We ran PBE on In2CN in R-3m and found that its E_f is 0.92 eV/atom.
When cubic Ti₄Co₇Ge₆ in Im3̄m is calculated with MACE-MPA-0 (machine-learned potential), the E_f is -0.51 eV/atom.
We ran r²SCAN on Rb2CdSeSO6 in R-3m and found that its E_f is -1.52 eV/atom.
We ran PET-OMat-S (machine-learned potential) on orthorhombic AuCuAl₄ in Cccm and found that its E_f is -0.18 eV/atom.